First-principles data

* LuNbGe (P4/nmm): r2SCAN volume 20.2 Å³ per atom
* GaTiAsO6 (Pna21): r²SCAN+rVV10 volume 9.7 Å³ per atom
* Ru3Ir (Pm-3m): r2SCAN volume 13.7 Å³ per atom
* Ag2HfGeO5 (P-1): r2SCAN volume 16.2 Å³ per atom
* Lu2B4O9 (P-1): r2SCAN volume 8.9 Å³ per atom
* ReCoCu2AuGe (P31m): r2SCAN volume 13.8 Å³ per atom
* MgHg4Zn3S8 (P-4): r²SCAN+rVV10 volume 22.6 Å³ per atom
* V3WN4 (P-6m2): r2SCAN volume 8.9 Å³ per atom
* Ti15MnC10 (R3m): r2SCAN volume 12.3 Å³ per atom
* YCo(BO3)2 (P-31c): r²SCAN+U volume 9.8 Å³ per atom
* Li3Ba3BeB23 (P4mm): r2SCAN volume 10.6 Å³ per atom
* La2Co2S5 (Pbam): r²SCAN+rVV10 volume 20.9 Å³ per atom